DFT results

Task: estimate the PET-OMat-S (machine-learned potential) result for neutral V_In (site 2 of 2) in In2Al2BAs5 in R3m (40-atom supercell, referenced to the pure elements).
Answer: formation energy 1.89 eV

Q: What does DFT (r2SCAN) give for neutral V_Ru in Ti2RuRh in Fm-3m (supercell size: 32 atoms)?
A: The density of states within about 0.4 eV of the Fermi level is 0.860 states/eV per atom.

Task: estimate the DFT (PBEsol) result for TiHfCN in P4mm.
Answer: density of states within about 0.4 eV of the Fermi level 0.288 states/eV per atom

Q: What does LDA+SOC give for Cs2KMoBr6 in Fm-3m?
A: The largest spin moment on one atom is 2.423 μB and the largest orbital moment on one atom, in size is 0.025 μB.

Task: estimate the MS1 result for PdGa3Sn in P21/m.
Answer: density of states within about 0.2 eV of the Fermi level 0.321 states/eV per atom

Task: estimate the DFT (r2SCAN) result for the (101) surface of PtIn2 in I4/mcm (10.6 Å film) (remark: doubtful).
Answer: density of states within about 0.2 eV of the Fermi level 0.444 states/eV per atom

Task: estimate the hybrid DFT (HSE06) result for the (10-10) facet of Sr6SiSn2 in P-62m (thickness t = 7.5 Å) (remark: doubtful: it includes the strain energy of another functional's geometry).
Answer: surface energy 0.63 J/m²

Q: What does DFT (LDA) give for Pb substituting for Ag in Ca2Mg3Ag in P63/mmc (1 in 6) (remark: doubtful: it includes the strain energy of another functional's geometry)?
A: The substitution energy is -0.64 eV.

Q: What does TM give for the (11-20) surface of BaZnAl2 in R-3m (8.6 Å film) (remark: doubtful: it includes the strain energy of another functional's geometry)?
A: The surface energy is 0.81 J/m².

Q: What does HSEsol give for Zn_Hf in rock-salt hafnium(IV) carbide in Fm-3m (1/16 substitution)?
A: The density of states within about 0.4 eV of the Fermi level is 0.182 states/eV per atom.

Task: estimate the DFT (r2SCAN) result for Ag_Mg in BaCaMg in I4mm (1/9 substitution).
Answer: substitution energy -0.30 eV

Task: estimate the DFT (PBEsol) result for the (101) facet of PrCo2B2 in I4/mmm (thickness t = 6.6 Å).
Answer: density of states within about 0.2 eV of the Fermi level 1.938 states/eV per atom, spin polarisation near the Fermi level 68.36 % and largest spin moment on one atom 1.845 μB

Task: estimate the DFT (r2SCAN) result for Zr2AgIn in P4/mmm.
Answer: formation energy -0.23 eV per atom

Task: estimate the r2SCAN+D3(BJ) result for a 2D sheet of HfTa2Se6 in C2/m (1 layer thick).
Answer: work function 4.95 eV

Q: What does hybrid DFT (HSE06) give for neutral Au_Zr in ZrAuGa in P3m1 (54-atom supercell, referenced to the pure elements) (remark: doubtful: it includes the strain energy of another functional's geometry)?
A: The formation energy is 2.59 eV.

Q: What does r2SCAN+D3(BJ) give for PbMn2Br6 in C2/m?
A: The net magnetic moment is 1.11 μB per atom.

Task: estimate the r2SCAN+SOC result for La2YRhPd2Sn3 in Amm2 (remark: doubtful: it includes the strain energy of another functional's geometry).
Answer: formation energy -0.99 eV per atom

Task: estimate the DFT (PBEsol) result for neutral Ir_Pt in LaIr3Pt2 in P6/mmm (supercell size: 36 atoms).
Answer: density of states within about 0.4 eV of the Fermi level 0.854 states/eV per atom

Task: estimate the DFT (r2SCAN) result for neutral Ta_Hf in HfTa5C6 in P-3m1 (supercell size: 48 atoms).
Answer: density of states within about 0.4 eV of the Fermi level 0.287 states/eV per atom

Task: estimate the AM05 result for neutral Al_Cu in CrCuAl in P4/nmm (24-atom supercell, referenced to the pure elements) (remark: doubtful: it includes the strain energy of another functional's geometry).
Answer: formation energy 0.33 eV

Q: What does HSEsol give for Ti2Ni2Ga in P4/mbm?
A: The density of states within about 0.4 eV of the Fermi level is 0.399 states/eV per atom.

Task: estimate the MGGAC result for B_Si in Cs2CoSiO4 in Cmc21 (1/4 substitution).
Answer: net spin moment of the cell 13 μB and largest spin moment on one atom 2.909 μB

Task: estimate the DFT (r2SCAN) result for the (0001) facet of ZrZn3 in P63/mmc (thickness t = 10.8 Å).
Answer: density of states within about 0.2 eV of the Fermi level 0.592 states/eV per atom

Task: estimate the r2SCAN+D3(BJ)-ATM result for the (110) facet of Mg3Sc4Rh in P4/mmm (thickness t = 6.9 Å) (remark: doubtful: it includes the strain energy of another functional's geometry).
Answer: surface energy 1.31 J/m²